Simulation summary

We ran r²SCAN on Sn on the In site in rhombohedral Al2GaInO6 (R-3) (1-in-4 replacement) and found that its substitution energy is 2.28 eV.
We ran GGA-PBEsol on a neutral Hf vacancy (8-fold site) in a sheet of Hf3Se2 (20-atom cell) and found that its calculated gap between filled and empty levels is 0.000 eV.
We ran BEEF-vdW on a neutral Pd vacancy defect (next to 2 Fe and 10 Pd) in tetragonal FePd7 (I4/mmm) (calculated in a cell of 32 atoms) and found that its density of states within about 0.4 eV of the Fermi level is 1.088 states/eV per atom, its spin polarisation near the Fermi level is -23.32 %, its net spin moment of the cell is 21 μB and its largest spin moment on one atom is 3.283 μB.
We ran GGA-PBEsol on a (110)-oriented tetragonal MoTa3W2 surface (P4/mmm) (film thickness 4.5 Å) and found that its surface energy is 3.11 J/m2.
When a neutral Ti vacancy defect (site 2 of 2) in tetragonal As4Ni4Ti3 (I-42m) (33-site supercell, all Δμ = 0 relative to the elemental phases) is calculated with MACE-MPA-0 (machine-learned potential), the formation energy is 1.69 eV.
We ran vdW-DF3-opt1 on orthorhombic AlCd3Pt4 (Fmmm) and found that its density of states within about 0.4 eV of the Fermi level is 0.262 states/eV per atom.
We ran HSE03 on a (110)-oriented cubic AlCoCuIr surface (F-43m) (film thickness 4.1 Å) (remark: doubtful: it includes the strain energy of another functional's geometry) and found that its surface energy is 1.68 J/m2.
We ran HSE06+D3(BJ) on a neutral Rh antisite on the Ag site in rhombohedral Ag2Cl6Rh (R-3) (36-site supercell, all Δμ = 0 relative to the elemental phases) (remark: doubtful: it includes the strain energy of another functional's geometry) and found that its formation energy is -2.93 eV.
We ran HSE06 on a (100)-oriented tetragonal GeRu2SiY surface (I4mm) (film thickness 4.2 Å) and found that its calculated band gap is 0.00 eV.
We ran HSE06 on a (10-10)-oriented trigonal CoRh5 surface (P-3m1) (film thickness 4.6 Å) and found that its magnetic moment is 1.56 μB/atom.
When tetragonal AuBa2Pd3Sn4 (P-4m2) is calculated with optB88-vdW, the density of states within about 0.4 eV of the Fermi level is 0.536 states/eV per atom.
We ran HSE06 on Zr on the Se site in orthorhombic strontium selenite (Pnma) (1-in-8 replacement) and found that its calculated widest gap near the Fermi level is 5.310 eV and its calculated gap between filled and empty levels is 5.310 eV.
When a neutral C interstitial in La2Rh3PtP4 (C222) (30-atom cell) is calculated with r²SCAN, the density of states within about 0.4 eV of the Fermi level is 0.368 states/eV per atom.
We ran HSE06 on a (10-10)-oriented hexagonal AgScSn surface (P63mc) (film thickness 7.9 Å) and found that its calculated band gap is 0.00 eV.
When Sn on the Se site in zincblende mercury selenide (F-43m) (25% Sn-doped) is calculated with GGA-PBEsol, the calculated gap between filled and empty levels is 0.000 eV.
We ran AM05 on a (100)-oriented tetragonal Ni2SbZr2 surface (P4/mbm) (film thickness 10.2 Å) and found that its work function is 3.00 eV.
We ran r2SCAN+rVV10 on Sb on the Te site in trigonal CsRbSeTe (P3m1) (1-in-9 replacement) and found that its net spin moment of the cell is 1 μB and its largest spin moment on one atom is 0.282 μB.
We ran MS0 on a (11-20)-oriented rhombohedral AsGa3InP3 surface (R3m) (film thickness 9.9 Å) and found that its ionization potential is 5.30 eV.
When a neutral Ag-on-Hf antisite in HfPt6Ag (P4/mmm) (32-atom cell) is calculated with r²SCAN, the mean outward shift of the defect site's first shell of neighbours is 0.012 Å and the largest shift of a host atom is 0.016 Å.
We ran GGA-PBEsol on tetragonal CoIr3Pt4Si4 (I-42m) and found that its density of states within about 0.4 eV of the Fermi level is 0.591 states/eV per atom and its energy of mixing from CoPtSi and IrPtSi in the P4/nmm structure is 4.177 meV/atom.
When a (100) film of YInGaN3 (about 11 Å thick (on the ordered crystal's own axes), with P for the outermost N) is calculated with r²SCAN, the ionization potential is 5.75 eV.
When a (010)-oriented triclinic Nb3TaTi2 surface (P-1) (film thickness 16.0 Å) is calculated with r²SCAN, the surface energy is 2.36 J/m2.
We ran GGA-PBEsol on a neutral Ti vacancy defect (site 2 of 5) in tetragonal In3PtTi12 (P4/mmm) (32-site supercell, all Δμ = 0 relative to the elemental phases) and found that its formation energy is 1.85 eV.
We ran MACE-MPA-0 (machine-learned potential) on tetragonal CoNi2Pt (I-4m2) and found that its formation energy is -0.08 eV/atom.
We ran HSE06 on orthorhombic AlBaCu2 (Pmmn) and found that its calculated band gap is 0.00 eV.
We ran HSE06 on a neutral Ti vacancy in ZrTi2AgN (P4/mmm) (30-atom cell) and found that its density of states within about 0.4 eV of the Fermi level is 0.526 states/eV per atom.
We ran HSE06 on triclinic Bi4Br2Ca4ClIO8 (P1) and found that its density is 5.895 g/cm³, its mean distance to the nearest neighbour is 2.447 Å, its lattice constant a is 6.867 Å, its lattice constant b is 7.959 Å, its lattice constant c is 7.979 Å and its mean distance from Br to its 22 nearest neighbours is 3.778 Å.
We ran GGA-PBEsol on orthorhombic Al5Co4Ir (Cmmm) and found that its volume is 11.8 Å³/atom.
We ran HSE06 on monoclinic CsP2S7V (C2) and found that its largest spin moment on one atom is 1.887 μB.
When a (001)-oriented monoclinic C2Ti2V surface (C2/m) (film thickness 16.6 Å) is calculated with PET-OMAD-S (machine-learned potential), the surface energy is 2.41 J/m2.
We ran EAM (force field) on rhombohedral AlTa6Ti8 (R-3) (remark: without LO-TO splitting) and found that its highest zone-center phonon is 282 cm-1.
We ran GGA-PBEsol on a neutral Se antisite on the S site (site 3 of 4) in triclinic Cd8S4SeTe3 (P1) (calculated in a cell of 32 atoms) and found that its mean outward shift of the defect site's first shell of neighbours is 0.085 Å and its largest shift of a host atom is 0.091 Å.